Calculated properties

formula, space group, system, functional, remark, result
C at the asymmetric 52.2° grain boundary (3 -4 0)/(2 -11 10) (Σ75) in CsCl-type NiAl, -, "lowest arrangement found, 3.25 solute atoms per nm²", PBEsol + Landauer transport, the same calculation in r2SCAN missed its lab check on pure metals' clean boundaries; the solute changed the boundary's structure; may not be converged, impurity-induced excess boundary resistance (resistance × area) 0.125 fΩ m²; specific resistance 0.814 fΩ m²; mean electron reflectivity seen from the (3 -4 0) grain 45.5 %; mean electron reflectivity seen from the (2 -11 10) grain 45.9 %; Landauer conductance per unit area 0.5615 ×10¹⁵ S/m²
non-crystalline In–Ga–Zn oxide with [In]:[Ga]:[Zn] = 1:3:2, -, "Ga atom (bonded to 4 O; 3.64 Å from the defect) at interstitial H (charge +1; as a hydroxyl; nearest metals Ga at 2.5 Å, Zn at 2.6 Å, Zn at 2.6 Å, Zn at 2.7 Å and Zn at 2.7 Å)", DFT (r2SCAN), "not checked against measurements; a learned potential made the glass; without the cell's charged background, about 0.2 eV higher per unit of positive charge; with the core hole its sign may differ", "ΔE_B(Ga 1s, initial state) with respect to the pristine-film Ga average -0.01 eV; defect-induced initial-state shift in the Ga 1s binding energy of the same atom 0.03 eV"
a bilayer of α-In2Se3-type In2S3 (fourfold side down) sliding from AbBcA BaAcB to AbBcA CbBaC stacking, -, "sites lettered from the bottom, anions in capitals", r2SCAN+rVV10, "a layer's own planes slip at some shifts, so it may keep its form only by symmetry", lattice parameter fixed to that of the isolated monolayer 3.868 angstrom
otherwise H-passivated (110) surface of Si, -, "band of the Ge-H stretch of GeH bonded to Ge and two Si (one mode per cell) at the reacting site before the step GeH3* → GeH* + H2(g) (at two bonded surface atoms (Ge-GeH3 and Ge-H)), 1.3 nm² cell", r2SCAN+rVV10, -, ω_harm 2059 1/cm; anharmonic frequency (Morse estimate) 1978 1/cm; harmonic vibrational frequency upon H-to-D isotopic substitution 1465 1/cm
first TS on the Si–O cleavage pathway for F⁻ attack on the SiO2 model cluster Si(OSiH3)3-OH in aqueous solution, -, "3 further explicit waters, etchant at 1 mol/L, associative path; at this point: Si-F forms", B3LYP-D4/C-PCM, -, d(Si–O) for the bond to the leaving group 1.632 angstrom; magnitude of the imaginary vibrational frequency 125 1/cm; silicon–fluorine separation along the forming bond 2.285 angstrom; angle between the forming bond and the leaving-group bond 83 °
BN, F-43m, "O migration by the interstitial mechanism, path: the lowest for long-range travel, charge 0", DFT (r2SCAN), a rival form or path lies close; not checked against measurements, "migration energy E_m at ΔV/V_0 = -1.5% (hydrostatic) 2.218 eV; migration energy E_m at ΔV/V_0 = +1.5% (hydrostatic) 2.120 eV; activation energy for migration in the most favorable orientation, (001) biaxial strain of -2% 2.692 eV; activation energy for migration in the most favorable orientation, (001) biaxial strain of +2% 2.235 eV; activation energy for migration in the most favorable orientation, uniaxially stressed along [110] to -1% strain 2.109 eV; activation energy for migration in the most favorable orientation, uniaxially stressed along [110] to +1% strain 2.075 eV"
reaction Ta(NH3)Cp(CO)* → TaCp(CO)* + NH3* on N-terminated ε-TaN(10-11), -, -, r2SCAN+rVV10//rev-vdW-DF2, "the same calculation in rev-vdW-DF2 missed its lab check; the barrier may be far too high, as the path may not begin at the reactant's lowest pose", energy barrier for the surface reaction from the adsorbed initial state 0.64 eV
aluminium, "Fm-3m, no. 225", "under a constant hydrostatic tension of 2 GPa, in tension along [100], other stresses relaxed, stress and strain counted from the hydrostatic state", DFT (r2SCAN), -, [010] lateral strain at a longitudinal tensile strain of 15% -3.0 %; [010] lateral strain at a longitudinal tensile strain of 17.5% -3.3 %
a vacancy of O at the 180° domain wall on (010) in polar orthorhombic (Pca21) HfO2, -, "with the tetragonal pattern reversed and the polar layers in register, which is locally Pbca, charge 0, defect at (0.25, 0.75, 0.25) of the non-polar parent's cell, 3-fold O site, one defect per 53 Å² of wall, wall moving with oxygen staying in its cation tetrahedron", PBEsol on r2SCAN+rVV10 geometries, not checked against measurements, "barrier to the wall stepping through the defect in the more favorable direction 1.740 eV; E_b (wall step through the defect, harder direction) 1.798 eV; ΔE_barrier for the DW to pass the defect, overall, easier direction 1.951 eV; overall migration barrier of the domain wall past the defect in the harder direction 1.951 eV; domain-wall motion barrier without the defect, for the same wall area 1.937 eV"
non-crystalline In–Ga–Zn oxide with [In]:[Ga]:[Zn] = 5:1:3, -, nearest metal to an H on metal at interstitial H (charge -1), HSE06 on r2SCAN geometries, "such values missed their lab check, which had only other elements; a learned potential made the glass; some sites include a lasting rearrangement of the glass; most sites probably have a lower form", "unsigned ¹¹⁵In QCC (C_Q), avg. of 9 In sites 240 MHz; lowest absolute value of C_Q(¹¹⁵In) across 9 sites occupied by indium 122 MHz; largest ¹¹⁵In NMR quadrupolar coupling magnitude C_Q among 9 sites where the atom in question is indium 379 MHz; ¹¹⁵In NQCC (C_Q) magnitude scatter (1σ, N = 9 In sites) 81 MHz"
atomic N adsorbed on Ir(111) precovered with 5.8 CH per nm², -, 1.03 nm² cell, r2SCAN+rVV10//rev-vdW-DF2, the same calculation in rev-vdW-DF2 missed its lab check on clean surfaces, formation energy relative to NH3(g) and H2(g) 1.04 eV; adsorption energy relative to that on the clean surface (positive = destabilized) 0.52 eV
dissociative ionization of gaseous TiBr2 into TiBr + Br⁺ + 2 e⁻ by electron impact, -, -, r2SCAN-D4//ωB97X-D3(BJ), not checked against measurements, thermochemical threshold E_th(0 K) 16.18 eV
gas-phase dissociative ionization e⁻ + SiHMeCl2 → SiHMeCl⁺ + Cl + 2 e⁻, -, -, ωB97M-V//ωB97X-D3(BJ), not checked against measurements, thermochemical threshold E_th(0 K) 12.02 eV
lanthanum-doped wurtzite Al0.67Sc0.33N (16.7% of cation sites), -, "(0001) film at -1% biaxial strain, one quasi-random Al24Sc16La8N48 cell", DFT (LDA), the same calculation in r2SCAN+rVV10 missed its lab check, "ordinary component of the high-frequency dielectric tensor, E ⊥ c 6.42; ion-clamped dielectric constant parallel to c 6.56"
low-cristobalite SiO2 (101) facet terminated by single silanols at 4.9/nm², -, "C atom (in C8H19MoN2; bonded to 3 H and C; one of 6 alike) of the adsorbed product of the step O-Mo(NtBu)2(NMe2)* → O-MoH(NtBu)2* + MeN=CH2 (earlier: Mo(NtBu)2(NMe2)2 binds at O-H and loses NMe2 as HNMe2), coverage 0.61 per nm²", HSE06 ΔSCF on r2SCAN+rVV10 geometries, not checked against measurements; the product may have lower forms, core-level C 1s binding-energy shift (relative to C bonded to 3 H and C in gaseous Mo(NtBu)2(NMe2)2) 0.11 eV
amorphous Al2O3 with 7.2 OH/nm², -, "reaction [C2H2N3]H* + MoCl5 → [C2H2N3]MoCl4* + HCl at a full inhibitor layer of 1,2,4-triazole (bound by triazole + OH* → C2H2N3* + H2O; 2.7 per nm²), 1.11 nm² cell, gas at 10 Pa", transition-state theory on rev-vdW-DF2//r2SCAN+rVV10, not checked against measurements; one patch of a glass that a learned potential made; the slab has a lower form; with estimated vibrations, "log10 k_fwd (k_fwd in s⁻¹, adsorbed reactant) at 400 °C -7.7"
"gallium zinc oxide (amorphous, 2 Ga per 1 Zn)", -, "Ga atom (bonded to 5 O; 3.55 Å from the defect) at interstitial H (charge -1; as a hydroxyl; nearest metals Zn at 2.4 Å, Zn at 2.5 Å, Zn at 2.6 Å, Zn at 2.8 Å and Ga at 2.8 Å)", LAK on r2SCAN geometries, "such values missed their lab check; a learned potential made the glass; metals trap two of the electrons, and in HSE06 such forms are almost never as stable as charge +1; includes a lasting rearrangement of the glass", NQCC C_Q for Ga-71 -16.8 MHz
layer of F adatoms on Si-terminated PtSi (011) (axes b < a < c), -, 1.58 nm² cell, r2SCAN+rVV10//rev-vdW-DF2, "not checked against measurements; lies above a mixture of thinner and denser layers in rev-vdW-DF2; may be far too high, as forms that rebuild the surface were set aside", "adsorbate formation energy averaged over the layer, 5.7 nm⁻², with the chemical potential set by F2(g) -4.70 eV"
"Mo36Si18N46, amorphous phase", -, "without spin, neighbours within 0.45 Å of the summed covalent radii", DFT (r2SCAN), a learned potential made the glass, mean number of like neighbours per Mo atom 6.62; mean number of N neighbors around Mo 3.88; mean number of Si neighbors around Mo 1.39; mean number of Mo neighbors around N 2.99; mean number of Si neighbors around N 1.30; mean number of Mo neighbors around Si 2.78
a-InGaZnO4 obtained at a quenching rate of 3 K ps⁻¹, -, "O atom (bonded to 2 In and 1 Zn; 2.97 Å from the defect) at an O vacancy (charge 0; the missing O was bonded to 2 Ga and 1 Zn; nearest metals Ga at 1.4 Å, Zn at 1.4 Å, Ga at 2.1 Å, Zn at 3.5 Å and Zn at 3.6 Å)", DFT (r2SCAN), not checked against measurements; a learned potential made the glass; with the core hole its sign may differ, "ΔE_B(O 1s, initial state) with respect to the pristine-film O average -0.63 eV; defect-induced initial-state shift in the O 1s binding energy of the same atom -0.03 eV"
4H-SiC, P63mc, "Mn on Si's site, on the hexagonal site of Si, net spin 2 μB at charge +1 and 3 μB at charge 0", HISS, this method missed its lab check, ε(+/0) − E_v 1.11 eV; E_c − ε(+/0) 2.57 eV
dissociative attachment of a free electron to an isolated CuS molecule producing Cu and S⁻, -, -, B2GP-PLYP-D3(BJ)//ωB97X-D3(BJ), not checked against measurements, thermochemical threshold E_th(0 K) 0.81 eV
Al on Hf's site in a stack of monoclinic HfO2(010) between TiN(001) electrodes with 7.5 more O per nm², -, "10.8 Å from the electrode's outer plane at interface 2, in the monoclinic HfO2, at a site bonded to 7 O, 9.4×10¹³ per cm²", hybrid DFT (HSE06), one site in one model, "charge state q(E_F = E_F,electrode) -1 e; number of electrons donated to the metal gate by the defect, Bader partitioning -0.41; minimum bond length at the Al atom (Al–O bond) 1.86 angstrom; q_B(Al), the net Bader charge 2.59 e"
hafnium zirconate, "Pc, no. 7", "substitutional Cu on the Hf site (CuHf), an ordered alloy, in its lowest form at each charge", DFT (r2SCAN), the supercell may bias an open shell's anisotropy; not checked against measurements, "minimum principal component of the elastic dipole tensor, charge state -1, Fermi level at the valence band maximum (positive for expansion) -4.4 eV; intermediate principal value of the force dipole tensor (elastic dipole, positive for dilation of the crystal) in the -1 charge state, E_F at the valence band top -2.6 eV; largest eigenvalue of the defect force-dipole tensor at charge -1, with the Fermi level at the valence band edge (positive when the defect expands the lattice) 3.2 eV"
the gas-phase dissociative electron attachment e⁻ + GeH2(iBu) → GeH2⁻ + iBu, -, -, r2SCAN-D4//ωB97X-D3(BJ), not checked against measurements, thermochemical threshold E_th(0 K) 0.78 eV
zinc-blende SiGe, -, "P–P defect pair (PGe–PSi), an ordered alloy, in its lowest form at each charge", DD-r2SCAN, not checked against measurements, "relaxation volume in charge state 0 -1.4 Å3; slope of the defect formation energy versus biaxial strain in the (001) plane (tensile positive) for charge state 0 10 meV/%; dE_f/dε for uniaxial stress ∥ [110] (ε > 0 in tension, q = 0, min. over orientations) -61 meV/%; highest slope of formation energy vs. tensile strain among defect orientations, uniaxial stress along [110], charge 0 71 meV/%"
pseudomorphic Pd overlayer on Rh(100), -, -, RPBE, the same calculation in r2SCAN+rVV10 missed its lab check on wetting; this method wrongly makes the bulk metal magnetic, "energy per atom to add ML 1, referenced to strain-free bulk metal (negative if wetting) -0.33 eV; energy cost per atom of growing monolayer 2 from strain-free bulk metal 0.00 eV; energy cost per atom of growing monolayer 3 from strain-free bulk metal 0.04 eV; areal energy cost of depositing the first monolayer from the bulk metal (negative if favorable) -0.72 J m-2"
first transition state in the aqueous oxidation of the Ge-Ge bond of GeH(SiH3)2-GeH3 (a cluster model of SiGe) by HO2⁻, -, "3 further explicit waters, etchant at 1 mol/L, multistep oxidation; at this point: Ge-O forms and Ge-Ge breaks", ωB97M-V/SMD//B3LYP-D4, -, Ge(central)–Ge(leaving) Wiberg index 0.06; IAO charge on the central Ge atom -0.54 e; partial charge on the leaving germanium from intrinsic atomic orbital analysis 0.79 e
amorphous In-Ga oxide (In:Ga = 1:1), -, "O atom (bonded to 2 In and 1 Ga; to 1 In and 2 Ga without the defect; 2.72 Å from the defect) at an O vacancy (charge +2; the missing O was bonded to 1 In and 2 Ga; nearest metals In at 2.1 Å, Ga at 2.2 Å, Ga at 2.3 Å, Ga at 2.7 Å and Ga at 3.2 Å)", LAK on r2SCAN geometries, such values missed their lab check; a learned potential made the glass; includes a lasting rearrangement of the glass, ¹⁷O NMR quadrupolar coupling parameter C_Q 5.41 MHz
vanadium-substituted Mo site in free-standing monolayer 2H-MoSe2, -, -, r2SCAN+rVV10, "a lower bound, as the guest's own compounds aren't counted; not checked against measurements", "formation energy of the neutral defect under Mo-rich conditions, with μ_V referenced to bcc V 0.16 eV; formation energy of the neutral defect under Se-rich conditions, with μ_V referenced to bcc V -1.88 eV"
β-gallia, "C2/m, no. 12", "Ge–O defect pair (Ge_Ga–O_i), in its lowest form at each charge", DD-r2SCAN, the pair may not be bound; not checked against measurements, "relaxation volume at charge +2, Fermi level at the top of the valence band 8.6 Å3; Ω_rel for q = +2 with E_F at the conduction-band minimum 23.0 Å3"
gas-phase EI fragmentation LuOCl + e⁻ → [LuCl]⁺ + O + 2e⁻, -, -, CCSD(T)//ωB97X-D3(BJ), not checked against measurements, thermochemical threshold E_th(0 K) 12.57 eV